First-principles data

- *MoO(OH)Br2 + *H → *MoOBr2 + *H2O on Mo(111): r2SCAN+rVV10//rev-vdW-DF2 (remark: this method puts whole depositions too far uphill) reaction energy with each species adsorbed separately 0.96 eV
- cleavage of Al(C2H5)Br2* into AlBr2* and C2H5* on γ-TiAl(110) terminated by Al: r2SCAN+rVV10//rev-vdW-DF2 (remark: this method puts whole depositions too far uphill; the slab's lower magnetic state isn't used) reaction energy with each species adsorbed separately 0.26 eV
- Si(100)-(2×1) passivated with one F per dimer atom (two per dimer), etch step (*Ge)2(*GeF)SiF + F(g) → (*Ge)2SiF2 + *GeF• (F• breaking the Si-Ge dimer bond, from the Si side; Ge in place of three of the site's Si neighbours), periodic surface cell, 1.18 nm² in area: rev-vdW-DF2//r2SCAN+rVV10 (remark: not checked against measurements) ΔE_rxn (separated reactants → product) -4.54 eV
- *N(CH3)2 + *O → *CH3NCH2 + *OH on Ru(0001): rev-vdW-DF2 (remark: not checked against measurements) reaction energy with each species adsorbed separately 0.36 eV